{"compound": "Sr4RuO6", "space_group": "R-3c", "method": "r2SCAN and HSE06", "total (electronic + ionic) dielectric constant": 15.5}
{"compound": "orthorhombic AgZrF5", "space_group": "Immm", "method": "r2SCAN meta-GGA", "remark": "has imaginary modes", "total (electronic + ionic) dielectric constant": 10.0}
{"compound": "CoTa2F12", "space_group": "P-1", "method": "r2SCAN+U+rVV10 and HSE06", "total (electronic + ionic) dielectric constant": 5.5}
{"compound": "ferroelectric LiTaO3", "space_group": "R3c", "method": "r2SCAN meta-GGA", "total (electronic + ionic) dielectric constant": 37.4, "measured": "static permittivity 47 (LiNbO3 type, single crystal)"}
{"compound": "monoclinic Ge2P2S6", "space_group": "Pc", "method": "r2SCAN and r2SCAN+rVV10", "total (electronic + ionic) dielectric constant": 13.4}
{"compound": "ZnInAlTe2Se2", "space_group": "P1", "method": "r2SCAN and r2SCAN+rVV10", "total (electronic + ionic) dielectric constant": 10.2}
{"compound": "AgCd2AlS4", "space_group": "I-42m", "method": "r2SCAN meta-GGA", "total (electronic + ionic) dielectric constant": 8.5}
{"compound": "Ga3VO7", "space_group": "R3m", "method": "r2SCAN meta-GGA", "total (electronic + ionic) dielectric constant": 9.9}
{"compound": "Mg2VWO6", "space_group": "P1", "method": "r2SCAN+U and HSE06", "total (electronic + ionic) dielectric constant": 17.9}
{"compound": "orthorhombic KTb2CuS4", "space_group": "Cmcm", "method": "r2SCAN meta-GGA", "total (electronic + ionic) dielectric constant": 14.1}
{"compound": "two-layer pseudowollastonite (CaSiO3)", "space_group": "C2/c", "method": "r2SCAN meta-GGA", "total (electronic + ionic) dielectric constant": 9.2, "measured": "static permittivity 6.82 (α, ceramic, at microwave frequency)"}
{"compound": "Ca2InMoO6", "space_group": "P21/c", "method": "r2SCAN+U and HSE06", "total (electronic + ionic) dielectric constant": 23.3}